Computed values

[DFT (PBEsol)] RuW₃CN₃ (space group P6̄m2, hexagonal), on the lattice of NbW3CN3: density of states within about 0.2 eV of the Fermi level = 0.583 states/eV per atom
[r2SCAN meta-GGA] TaMoSi (space group Fmmm, orthorhombic): density of states within about 0.2 eV of the Fermi level = 0.752 states/eV per atom, Drude plasma energy (mean over directions) = 3.896 eV, resistivity times mean free path, ρλ (mean over directions) = 11.27 10⁻¹⁶ Ω m²
[GAM] YPd2Ge2 (space group I4/mmm): density of states within about 0.2 eV of the Fermi level = 0.570 states/eV per atom
[WC] Ti₄Si₃Pt (space group Cmmm, orthorhombic): density of states within about 0.2 eV of the Fermi level = 0.660 states/eV per atom
[WC] BaPtAl3 (space group I4mm): density of states within about 0.2 eV of the Fermi level = 0.538 states/eV per atom
[r2SCAN meta-GGA] HfCuGe (space group P4/nmm, tetragonal): density of states within about 0.2 eV of the Fermi level = 0.311 states/eV per atom, Drude plasma energy (mean over directions) = 4.997 eV, Drude plasma energy (in the basal plane) = 5.029 eV, Drude plasma energy (along c) = 4.931 eV, resistivity times mean free path, ρλ (mean over directions) = 13.95 10⁻¹⁶ Ω m², resistivity times mean free path, ρλ (in the basal plane) = 14.15 10⁻¹⁶ Ω m²
[r2SCAN meta-GGA] TaCuNi (space group P6₃/mmc, hexagonal), on the lattice of TaIrNi: density of states within about 0.2 eV of the Fermi level = 0.677 states/eV per atom, largest spin moment on one atom = 0.000 μB, Drude plasma energy (mean over directions) = 4.617 eV, Drude plasma energy (in the basal plane) = 3.700 eV, Drude plasma energy (along c) = 6.047 eV, resistivity times mean free path, ρλ (mean over directions) = 9.702 10⁻¹⁶ Ω m²
[r2SCAN+rVV10] NiPtAl₂ (space group P4/mmm, tetragonal), -1.6% uniaxial strain along [001]: density of states within about 0.2 eV of the Fermi level = 0.392 states/eV per atom, mean Fermi velocity = 7.003 10⁵ m/s, energy relative to the unstrained cell = 0.855 meV/atom, uniaxial stress, positive in tension = -0.548 GPa
[HSE06 hybrid DFT] half-Heusler MgPtSn: density of states within about 0.2 eV of the Fermi level = 0.365 states/eV per atom, mean Fermi velocity = 11.37 10⁵ m/s, shear modulus (Hill average) = 34.41 GPa, Young's modulus (Hill average) = 92.66 GPa, elastic constant C11 = 144.4 GPa, elastic constant C12 = 78.66 GPa
[r2SCAN meta-GGA] Nb₄B₂SnP (space group P6̄m2, hexagonal): density of states within about 0.2 eV of the Fermi level = 0.376 states/eV per atom
[r2SCAN meta-GGA] Zr₅Ta (space group P6̄2m, hexagonal), on the lattice of Ti5Ta (remark: doubtful): density of states within about 0.2 eV of the Fermi level = 1.093 states/eV per atom
[DFT-LDA] TaPt (space group P4/mmm, tetragonal): density of states within about 0.2 eV of the Fermi level = 0.546 states/eV per atom, mean Fermi velocity = 6.436 10⁵ m/s
[r2SCAN meta-GGA] Ti₆In₂N (space group P4/mmm, tetragonal): density of states within about 0.2 eV of the Fermi level = 1.122 states/eV per atom
[r2SCAN+D3(BJ)-ATM] Ta2V5 (space group I4/mmm): density of states within about 0.2 eV of the Fermi level = 1.460 states/eV per atom
[DFT (PBEsol)] AgNiSn (space group P4/nmm, tetragonal): density of states within about 0.2 eV of the Fermi level = 0.594 states/eV per atom, Drude plasma energy (mean over directions) = 5.632 eV, Drude plasma energy (in the basal plane) = 5.961 eV, Drude plasma energy (along c) = 4.911 eV, resistivity times mean free path, ρλ (mean over directions) = 9.596 10⁻¹⁶ Ω m², resistivity times mean free path, ρλ (in the basal plane) = 8.512 10⁻¹⁶ Ω m²
[DFT (PBEsol)] Ge₅Si₂C (space group P3m1, trigonal): density of states within about 0.2 eV of the Fermi level = 0.092 states/eV per atom